First-principles data

Task: estimate the PBEsol ΔSCF on r2SCAN+rVV10 geometries result for a surface Rh atom (bonded to H and 9 Rh; level with the adsorbate-free surface's top heavy atom; one of 4 alike) beside reacted H2S (split into S (on Rh) and 2 × H (on Rh)) on bare Rh(111) (coverage 1.01 per nm²) (remark: other products may be lower).
Answer: core-level Rh 3d5/2 binding energy (from the Fermi level, calibrated to one measured line) 306.80 eV and core-level Rh 3d5/2 binding-energy shift (relative to the substrate's own line) -0.41 eV